crystal, space group, system, functional, remark, result, experimental value
AlGaTe3, P21/m, -, r2SCAN+D3(BJ), -, "theoretical density 4.978 g/cm³; mean nearest-neighbour (NN) spacing 2.644 Å; unit-cell edge length a 6.966 Å; b lattice parameter 4.007 Å; c-axis lattice parameter 11.52 Å; ∠(a, c) of the conventional cell 95.98 °", -
Sc2B, P-3m1, -, r2SCAN+D3(BJ), -, theoretical density 2.666 g/cm³; mean nearest-neighbour (NN) spacing 2.374 Å; unit-cell edge length a 3.540 Å; c-axis lattice parameter 5.780 Å; mean distance d_avg of the 6 nearest atoms from the B site 2.374 Å, -
Ca2SnGeCl8, P-1, -, r2SCAN+rVV10, -, theoretical density 2.791 g/cm³; mean nearest-neighbour (NN) spacing 2.714 Å; unit-cell edge length a 7.040 Å; b lattice parameter 7.062 Å; c-axis lattice parameter 8.124 Å; mean nearest-neighbour (NN) distance of tin for a coordination number of 6 2.837 Å, -
Ge3C, P3m1, -, DFT (r2SCAN), -, theoretical density 5.570 g/cm³; mean nearest-neighbour (NN) spacing 2.127 Å; unit-cell edge length a 3.604 Å; c-axis lattice parameter 6.092 Å; mean distance d_avg of the 4 nearest atoms from the C site 2.124 Å, -
LaSc3S4, Pm-3m, +1.5% biaxial strain in the (001) plane, DFT (r2SCAN), -, theoretical density 4.032 g/cm³; mean nearest-neighbour (NN) spacing 2.711 Å; shortest S–neighbor distance in the first coordination shell 2.711 Å; longest S–neighbour distance in the first coordination sphere 2.763 Å; lattice strain perpendicular to the (001) planes -0.371 %, -
In5Ga3N8, Cm, -, DFT (r2SCAN), -, "theoretical density 6.682 g/cm³; mean nearest-neighbour (NN) spacing 2.025 Å; unit-cell edge length a 22.31 Å; b lattice parameter 3.389 Å; c-axis lattice parameter 5.911 Å; ∠(a, c) of the conventional cell 95.23 °", -
In3GaAs4, R3m, -, DFT (r2SCAN), -, theoretical density 5.473 g/cm³; mean nearest-neighbour (NN) spacing 2.570 Å; unit-cell edge length a 4.243 Å; c-axis lattice parameter 41.67 Å; mean distance d_avg of the 4 nearest atoms from the As site 2.601 Å, -
MgMn4Sn, F-43m, -, DFT (r2SCAN), -, theoretical density 7.654 g/cm³; mean nearest-neighbour (NN) spacing 2.541 Å; unit-cell edge length a 6.803 Å; mean distance d_avg of the 6 nearest atoms from the Mn site 2.405 Å, -
Sr4PbTe5, I4/m, -, DFT (r2SCAN), -, theoretical density 5.335 g/cm³; mean nearest-neighbour (NN) spacing 3.324 Å; unit-cell edge length a 10.57 Å; c-axis lattice parameter 6.667 Å; mean nearest-neighbour (NN) distance of tellurium for a coordination number of 6 3.339 Å, -
Ta3Ru, Fm-3m, -, DFT (r2SCAN), -, theoretical density 16.03 g/cm³; mean nearest-neighbour (NN) spacing 2.788 Å; unit-cell edge length a 6.438 Å; mean distance d_avg of the 8 nearest atoms from the Ta site 2.788 Å, -
TaNi2B2, I4/mmm, -, DFT (r2SCAN), -, theoretical density 11.10 g/cm³; mean nearest-neighbour (NN) spacing 2.044 Å; unit-cell edge length a 3.315 Å; c-axis lattice parameter 8.711 Å; mean distance d_avg of the 16 nearest atoms from the Ta site 2.620 Å, -
SrSnF6, R-3, -, DFT-PBEsol, -, theoretical density 3.268 g/cm³; mean nearest-neighbour (NN) spacing 2.030 Å, -
GaAl3BAs5, R3m, -, DFT (r2SCAN), -, theoretical density 4.216 g/cm³; mean nearest-neighbour (NN) spacing 2.340 Å; unit-cell edge length a 3.900 Å; c-axis lattice parameter 48.09 Å; mean distance d_avg of the 4 nearest atoms from the Ga site 2.422 Å, -
TiSi3O8, C2/m, -, DFT (r2SCAN), -, "theoretical density 4.277 g/cm³; mean nearest-neighbour (NN) spacing 1.784 Å; unit-cell edge length a 8.535 Å; b lattice parameter 5.513 Å; c-axis lattice parameter 4.293 Å; ∠(a, c) of the conventional cell 90.87 °", -
HfNb4, R-3m, -, DFT (r2SCAN), -, theoretical density 9.748 g/cm³; mean nearest-neighbour (NN) spacing 2.805 Å; unit-cell edge length a 4.771 Å; c-axis lattice parameter 14.26 Å; mean distance d_avg of the 8 nearest atoms from the Hf site 2.939 Å, -
Cd2SiTe4, I-42m, -, DFT (r2SCAN), -, theoretical density 5.182 g/cm³; mean nearest-neighbour (NN) spacing 2.616 Å; unit-cell edge length a 6.571 Å; c-axis lattice parameter 11.33 Å; mean distance d_avg of the 4 nearest atoms from the Cd site 2.844 Å, -
Cd3Be3S2Se4, P3m1, -, DFT (r2SCAN), -, theoretical density 4.758 g/cm³; mean nearest-neighbour (NN) spacing 2.310 Å; unit-cell edge length a 3.886 Å; c-axis lattice parameter 19.86 Å; mean distance d_avg of the 4 nearest atoms from the Be site 2.298 Å, -
BaSr2As2, P-3m1, -, hybrid DFT (HSE06), doubtful: two programs disagree under PBEsol, theoretical density 4.209 g/cm³; mean nearest-neighbour (NN) spacing 3.173 Å; unit-cell edge length a 5.117 Å; c-axis lattice parameter 8.046 Å, -
In3GaAsPSb2, Cm, -, DFT (r2SCAN), -, "theoretical density 5.385 g/cm³; mean nearest-neighbour (NN) spacing 2.565 Å; unit-cell edge length a 14.45 Å; b lattice parameter 4.364 Å; c-axis lattice parameter 7.585 Å; ∠(a, c) of the conventional cell 99.96 °", -
TaNbV2C3, R3m, -, DFT (r2SCAN), -, theoretical density 8.778 g/cm³; mean nearest-neighbour (NN) spacing 2.096 Å; unit-cell edge length a 3.023 Å; c-axis lattice parameter 29.53 Å; V-site bond distance averaged over the first neighbor shell 2.072 Å, -
In7AlN8, P3m1, -, DFT (r2SCAN), -, theoretical density 6.550 g/cm³; mean nearest-neighbour (NN) spacing 2.105 Å; unit-cell edge length a 3.490 Å; c-axis lattice parameter 22.66 Å; mean distance d_avg of the 4 nearest atoms from the In site 2.150 Å, -
InAl3P3Bi, P3m1, -, DFT (r2SCAN), -, theoretical density 4.236 g/cm³; mean nearest-neighbour (NN) spacing 2.447 Å; unit-cell edge length a 4.083 Å; c-axis lattice parameter 13.51 Å; mean distance d_avg of the 4 nearest atoms from the Bi site 2.650 Å, -
NaCl-type silver(I) chloride, -, -, DFT-PBEsol, -, theoretical density 5.882 g/cm³; mean nearest-neighbour (NN) spacing 2.725 Å; unit-cell edge length a 5.449 Å; mean distance d_avg of the 6 nearest atoms from the Ag site 2.725 Å, "density = 5.56 g/cm³ (single crystal, 293 K), a = 5.55 Å (cubic)"
SbNbO4, P21/c, -, DFT (r2SCAN), -, "theoretical density 5.504 g/cm³; mean nearest-neighbour (NN) spacing 1.915 Å; unit-cell edge length a 7.617 Å; b lattice parameter 5.382 Å; c-axis lattice parameter 8.363 Å; ∠(a, c) of the conventional cell 101.2 °", "SbNbO4 (stibiocolumbite, Pna21): density = 5.68 g/cm³ (calculated from unit cell, X-ray)"
Ba2SrNa, P4mm, -, DFT-PBEsol, -, theoretical density 3.053 g/cm³; mean nearest-neighbour (NN) spacing 3.974 Å; unit-cell edge length a 4.445 Å; c-axis lattice parameter 10.61 Å; mean distance d_avg of the 14 nearest atoms from the Na site 4.250 Å, -
Y2AgGa, P4/mmm, -, DFT (r2SCAN), -, theoretical density 6.325 g/cm³; mean nearest-neighbour (NN) spacing 3.110 Å; unit-cell edge length a 3.563 Å; c-axis lattice parameter 7.348 Å; mean distance d_avg of the 8 nearest atoms from the Ag site 3.135 Å, -
ZnZrO3 (zinc zirconate), R-3, -, DFT-PBEsol, -, theoretical density 5.870 g/cm³; mean nearest-neighbour (NN) spacing 2.038 Å; unit-cell edge length a 5.358 Å; c-axis lattice parameter 13.97 Å; mean distance d_avg of the 6 nearest atoms from the Zr site 2.107 Å, -
ZrPtS2Se2, P-3m1, -, r2SCAN+D3(BJ), -, theoretical density 6.301 g/cm³; mean nearest-neighbour (NN) spacing 2.535 Å; unit-cell edge length a 3.684 Å; c-axis lattice parameter 11.40 Å; mean distance d_avg of the 6 nearest atoms from the Zr site 2.567 Å, -
LaZr3N4, Cmmm, -, DFT (r2SCAN), -, theoretical density 7.260 g/cm³; mean nearest-neighbour (NN) spacing 2.310 Å; unit-cell edge length a 6.789 Å; b lattice parameter 9.512 Å; c-axis lattice parameter 3.319 Å; mean distance d_avg of the 6 nearest atoms from the La site 2.512 Å, -
MgHgZn3Te5, R3m, -, hybrid DFT (HSE06), -, theoretical density 5.636 g/cm³; mean nearest-neighbour (NN) spacing 2.693 Å; unit-cell edge length a 4.443 Å; c-axis lattice parameter 54.75 Å; mean distance d_avg of the 4 nearest atoms from the Te site 2.728 Å, -
CGe3Si, Imm2, -, DFT (r2SCAN), -, theoretical density 4.876 g/cm³; mean nearest-neighbour (NN) spacing 2.202 Å; unit-cell edge length a 3.656 Å; b lattice parameter 3.659 Å; c-axis lattice parameter 26.27 Å; mean distance d_avg of the 4 nearest atoms from the C site 2.122 Å, -
LaZn2Ge2, C2/m, -, DFT (r2SCAN), -, "theoretical density 6.938 g/cm³; mean nearest-neighbour (NN) spacing 2.708 Å; unit-cell edge length a 5.941 Å; b lattice parameter 5.937 Å; c-axis lattice parameter 6.355 Å; ∠(a, c) of the conventional cell 117.6 °", -